First-principles data

Calculations on the initial uptake of HfCl4 after the inhibitor (dimethylamino)trimethylsilane (100 Pa; a full layer wherever it stays) on amorphous Si3N4 with NH2 and NH site densities of 4.3 and 4.3 nm⁻², respectively, vs. amorphous SiO2 with an OH site density of 4.1 nm⁻² (precursor pressure of 10 Pa) with transition-state theory on r²SCAN+rVV10 (no better than guessing on published processes) (remark: this method missed its lab check on sticking probabilities; first steps on ideal surfaces, not a film's selectivity; one patch of a glass that a learned potential made; the slab has a lower form; this approach missed its lab check on selectivity; uptake on Si3N4 may be too high; uptake on SiO2 may be too high) yield a log10[uptake rate on Si3N4 / uptake rate on SiO2] at 150 °C of 13.7 and a log10[uptake rate on Si3N4 / uptake rate on SiO2] at 250 °C of 12.0.